a free-standing (101) film of 8 cation layers cut from polar orthorhombic (Pca21) HfO2, polar axis c, with 1 × (O replaced by N on the positive face and H⁺ added on the negative face) per 36 Å² cell by r²SCAN on r²SCAN+rVV10 geometries (remark: not checked against measurements) → E_surf (mean of both faces, relative to the crystal and free NH3 and H2O at 0 K) 2.1 J/m^2, formation energy relative to bulk monoclinic P21/c and gas-phase NH3 and H2O at 0 K 657.4 meV per cation, relative energy of the parent bulk polymorph, referenced to bulk monoclinic P21/c 61.7 meV per cation, energy change relative to the clean slab per surface charge pair added, with NH3 uptake and H2O release (negative if favourable) -0.001 eV
free-standing (001) slab of tetragonal (P42/nmc) Hf0.5Zr0.5O2 with 12 cation layers, indexed on a 3.6 × 3.6 × 5.2 Å cell, Hf and Zr in alternate planes, bare by r²SCAN on r²SCAN+rVV10 geometries (remark: not checked against measurements) → E_surf (mean of both faces) 1.4 J/m^2, energy with respect to the bulk monoclinic (P21/c) phase 304.2 meV per cation, relative energy of the parent bulk polymorph, referenced to bulk monoclinic P21/c 113.7 meV per cation, absolute difference in E_vac between the top and bottom surfaces 0.00 eV
substrate-free ZrO2 film with a thickness of 8 cation layers, cut parallel to the (101) plane of the polar Pca21 crystal, polar axis c, at +3% biaxial strain, with 1 × (OH⁻ added on the positive face and H⁺ added on the negative face) per 39 Å² cell by r²SCAN+rVV10 (remark: not checked against measurements) → E_surf (mean of both faces, relative to the equally strained crystal and free H2O at 0 K) 1.4 J/m^2, energy relative to the bulk monoclinic (P21/c) phase without strain and free H2O at 0 K 521.4 meV per cation, energy of the bulk counterpart under the same strain above the strain-free bulk P21/c phase 97.3 meV per cation, E(products) − E(reactants) per pair of charges put on the faces when the bare slab takes up H2O -2.421 eV